First-principles data

H solute at the Rh(111)∥bcc-Ta(110) CSL interface, minimum-energy interstitial site, Γ = 1/(0.75 nm²), surface cells 6:5, twist θ = 19.5°, strain ε(Ta) = -0.4% and -2.4%; DFT-r2SCAN (remark: not checked against measurements; an idealized interface, with no sites tried inside the Ta); ΔE_seg from a bulk Rh interstitial site (negative = attractive) -0.15 eV
C solute at the Rh(111)∥BLG coincidence-lattice interface, 1 solute per 0.81 nm², 13:16 surface-cell coincidence, twist 13.9°, graphene strain -1.6% and -1.6%; rev-vdW-DF2 (remark: not checked against measurements; an idealized interface, with no sites tried inside the graphene); segregation energy at the most stable site, relative to an interstitial site in bulk Rh (negative = favorable segregation) -0.41 eV
oxygen at the coincidence-lattice interface of rhodium (111) with the tantalum-terminated (0001) face of WC-type TaN, areal solute density 1/1.00 nm⁻², commensurate 16:13 surface cells, θ = 13.9°, ε(TaN) = 1.5%, 1.5%; DFT-r2SCAN (remark: not checked against measurements; an idealized interface, with no sites tried inside the TaN); segregation energy at the most stable site, relative to an interstitial site in bulk Rh (negative = favorable segregation) -3.69 eV
nitrogen impurity at the CSL Σ9 (114)[1-10] symmetric tilt boundary in fcc rhodium, areal solute density 1/1.23 nm⁻²; RPBE (remark: the same calculation in r2SCAN missed its lab check); segregation energy at the most stable site, relative to an interstitial site in bulk Rh (negative = favorable segregation) -1.08 eV
H at the coincidence interface of Rh(111) with β-Si3N4(0001), most stable interstitial site, one solute atom per 1.56 nm², matched at 25:3 surface cells, rotated by 30°, Si3N4 strained by 2% and 2%; DFT-r2SCAN (remark: not checked against measurements; an idealized interface, with no sites tried inside the Si3N4); ΔE_seg from a bulk Rh interstitial site (negative = attractive) -0.74 eV
N at the Rh(111)/α-quartz SiO2(0001) coincidence interface with O-terminated SiO2, lowest-energy interstitial position, area per solute 0.81 nm², commensurate at 13:4 surface cells, twist angle of 13.9°, in-plane strains of -1.5% and -1.5% in SiO2; DFT-r2SCAN (remark: not checked against measurements; an idealized interface, with no sites tried inside the SiO2); ΔE_seg from a bulk Rh interstitial site (negative = attractive) -0.96 eV
C at the coincidence interface of Rh(111) with N-terminated wurtzite AlN(000-1), one solute atom per 0.75 nm², matched at 4:3 surface cells, rotated by 30°, AlN strained by -0.1% and -0.1%; DFT-r2SCAN (remark: not checked against measurements; an idealized interface, with no sites tried inside the AlN); segregation energy at the most stable site, relative to an interstitial site in bulk Rh (negative = favorable segregation) -0.43 eV
O at the coherent interface of Rh(111) with Ru(0001), substituting for Rh on the interface plane, one solute atom per 0.75 nm², matched at 1:1 surface cells, rotated by 0°, Ru strained by -0.6% and -0.6%; DFT-r2SCAN (remark: not checked against measurements; an idealized interface, with no sites tried inside the Ru; the solute relaxes over 1 Å off that site); ΔE_seg from a bulk Rh interstitial site (negative = attractive) -0.18 eV